Computed values

- molybdenum (Mo) (#229), impurity-diffusion jump of one gallium atom into a neighboring molybdenum vacancy, jump vector (0.5, 0.5, 0.5) in fractional coordinates, jump length 2.73 Å: RPBE (remark: not checked against measurements) migration energy E$_m$ 0.33 eV
- dihafnium silicide (Hf$_2$Si) (#140), vacancy-mediated Hf self-diffusion jump, jump vector (-0.31, 0.31, 0) in fractional coordinates, jump length 2.91 Å: RPBE (remark: not checked against measurements) migration energy E$_m$ 0.79 eV